Q: What does rev-vdW-DF2//r²SCAN+rVV10 give for the etch step F2(g) → F (on a further Si) + F (on its neighbour Ge and a further Si), with the surface's Ge-Si parted (the first reaction of F2 near the Si-Ge back bond of (*Ge)(*Si)SiF2; once the site has reacted with 1 F2; Ge in place of one of the site's Si neighbours) on Si(100)-(2×1), with one F on each dimer atom (1.18 nm² cell) (remark: not checked against measurements)?
A: The E_ads before reaction (negative = bound) is -0.10 eV and the E(product) − E(separated reactants) is -5.51 eV.

Q: What does ωB97M-V//r²SCAN+rVV10 give for the reaction O-Ru(EtCp)* + N2H4 → O-Ru(NHNH2)* + EtCpH (co-reactant's ligand exchange; following O-H* + Ru(EtCp)(dmpd) → O-Ru(EtCp)* + Hdmpd; the grafted Ru is bonded to one O and one OH of the surface; dmpd = 2,4-dimethylpentadienyl) on α-cristobalite SiO2(101) with 4.9 single silanols per nm² (1.63 nm² cell) (remark: not checked against measurements; the reference surface relaxed to a lower form)?
A: The E_ads before reaction (negative = bound) is -1.36 eV, the E_rxn (separated products vs. separated reactants) is 2.53 eV, the energy of reaction from isolated reactants to isolated products, at the best site identified is 2.09 eV, the ΔE_rxn from the separated reactants to the adsorbed products, prior to desorption is 0.27 eV and the energy needed to release the adsorbed product into the gas phase is 2.27 eV.